Simulation summary

formula; space group; functional; result
CaSF; Cmce; r2SCAN; "mean vibrational wavenumber of the Ca sublattice 196 cm^-1; mean vibrational wavenumber of the S sublattice 238 cm^-1; mean vibrational wavenumber of the F sublattice 245 cm^-1"
ZnSnAsP; R3m; r2SCAN; "mean vibrational wavenumber of the Zn sublattice 140 cm^-1; mean vibrational wavenumber of the Sn sublattice 136 cm^-1; mean vibrational wavenumber of the As sublattice 170 cm^-1; mean vibrational wavenumber of the P sublattice 283 cm^-1"
CsPbPO4; Pnma; r2SCAN; "mean vibrational wavenumber of the Cs sublattice 65 cm^-1; mean vibrational wavenumber of the Pb sublattice 76 cm^-1; mean vibrational wavenumber of the P sublattice 613 cm^-1; mean vibrational wavenumber of the O sublattice 453 cm^-1"
RbCr3S5; C2/m; r2SCAN; "mean vibrational wavenumber of the Rb sublattice 80 cm^-1; mean vibrational wavenumber of the Cr sublattice 229 cm^-1; mean vibrational wavenumber of the S sublattice 263 cm^-1"